DFT results

Ir2EuLaB2N2 (P4mm, no. 99) by r²SCAN => plasma energy ħω_p 3.44 eV, rms electron group velocity at EF 3.26 ×10⁵ m/s, λ × ρ0 18.5 ×10⁻¹⁶ Ω m², lowest plasma frequency ωp 1.86 eV, ħω_p (max) 4.00 eV, resistivity scaling figure of merit ρλ for the best axis 14.3 ×10⁻¹⁶ Ω m²
Au3AgLa2 (Fmmm, no. 69) by r²SCAN => plasma energy ħω_p 4.44 eV, rms electron group velocity at EF 5.03 ×10⁵ m/s, λ × ρ0 13.9 ×10⁻¹⁶ Ω m², lowest plasma frequency ωp 3.71 eV, ħω_p (max) 4.86 eV, resistivity scaling figure of merit ρλ for the best axis 11.8 ×10⁻¹⁶ Ω m²